| crystal | case | functional | remark | shortest axis of the pseudocubic unit cell [Å] | second-longest pseudocubic lattice parameter [Å] | longest edge of the pseudocubic cell [Å] |
|---|---|---|---|---|---|---|
| Ni-doped monoclinic HfO2 (P21/c) with Ni on 9.38% of cation sites and charge-compensating vacancies on 4.69% of O sites | stress-free, one quasi-random Hf29Ni3O61 cell | r2SCAN | not checked against measurements | 5.124 | 5.142 | 5.295 |
| monoclinic (P21/c) ZrO2 with Y on 12.5% of the cation sites and compensating vacancies on 3.12% of the O sites, with the dopants clustered on neighbouring sites | stress-free, Zr28Y4O62 cell | PBEsol | - | 5.182 | 5.218 | 5.333 |
| Eu-doped monoclinic Hf0.5Zr0.5O2 (P21/c) with Eu on 18.8% of cation sites and charge-compensating vacancies on 4.69% of O sites | stress-free, one quasi-random Hf13Zr13Eu6O61 cell | r2SCAN | not checked against measurements | 5.223 | 5.242 | 5.366 |
| (Al, Ta) co-doped monoclinic Hf0.5Zr0.5O2 (P21/c) with 6.25% Al and 6.25% Ta on the cation sites | stress-free, one quasi-random Hf14Zr14Al2Ta2O64 cell | HSE06 | not checked against measurements | 5.106 | 5.131 | 5.311 |
| Gd-doped tetragonal (P42/nmc) ZrO2 with Gd on 6.25% of cation sites and compensating vacancies on 1.56% of O sites | clamped to the polar phase's (111) plane at +2% biaxial strain, in its own lowest orientation, one quasi-random Zr30Gd2O63 cell | PBEsol | not checked against measurements; the tetragonal cell is distorted, and is tetragonal only on average | 5.125 | 5.141 | 5.224 |
| Sn-substituted Hf0.5Zr0.5O2 (monoclinic, P21/c) with a Sn cation fraction of 6.25% | clamped to the polar phase's (001) plane at +2% biaxial strain, in its own lowest orientation, one quasi-random Hf15Zr15Sn2O64 cell | LDA | not checked against measurements | 5.088 | 5.095 | 5.305 |
| P42/nmc tetragonal HfO2 containing 12.5% yttrium and 12.5% tantalum on the metal sites | stress-free, one quasi-random Hf24Y4Ta4O64 cell | PBEsol | not checked against measurements | 5.081 | 5.093 | 5.156 |
| antipolar orthorhombic Pbca HfO2 with a bismuth cation fraction of 6.25% and a compensating oxygen-vacancy concentration of 1.56% of O sites | stress-free, one quasi-random Hf30Bi2O63 cell | LDA | not checked against measurements | 4.964 | 5.036 | 5.205 |
| tetragonal (P42/nmc) Hf0.5Zr0.5O2 with La on 12.5% of the cation sites, Ti on 6.25% of the cation sites and compensating vacancies on 3.12% of the O sites | stress-free, one quasi-random Hf13Zr13La4Ti2O62 cell | PBEsol | not checked against measurements; the tetragonal cell is distorted, and is tetragonal only on average | 5.125 | 5.143 | 5.193 |
| cerium-doped tetragonal-phase HfO2 (P42/nmc), doping level 6.25% of cation sites | clamped to the polar phase's (001) plane at -1% biaxial strain, in its own lowest orientation, one quasi-random Hf30Ce2O64 cell | PBEsol | not checked against measurements | 4.995 | 5.089 | 5.195 |
| P42/nmc tetragonal HfO2 containing 6.25% yttrium and 6.25% niobium on the metal sites | clamped to the polar phase's (001) plane at 0% biaxial strain, in its own lowest orientation, one quasi-random Hf28Y2Nb2O64 cell | r2SCAN+rVV10 | not checked against measurements; the tetragonal cell is distorted, and is tetragonal only on average | 5.030 | 5.069 | 5.240 |
| Y-doped tetragonal (P42/nmc) Hf0.5Zr0.5O2 with Y on 6.25% of cation sites and compensating vacancies on 1.56% of O sites | clamped to the polar phase's (111) plane at -2% biaxial strain, in its own lowest orientation, one quasi-random Hf15Zr15Y2O63 cell | PBEsol | not checked against measurements; the tetragonal cell is distorted, and is tetragonal only on average | 5.075 | 5.077 | 5.186 |